Zn3TeS2 in Cc, No. 9 / HSE06 / total magnetic moment per atom 0.00 μB per atom